Calculated properties

Compound, Symmetry, System, Theory, Work of adhesion to Zn(0001) by r2SCAN+rVV10 [J/m²], Wetting ratio with Zn(0001) by r2SCAN+rVV10
Ti6Ga2O, "P-3m1, trigonal", "partner: Zn(0001), face: (0 0 1)", r²SCAN+rVV10, 2.54, 2.135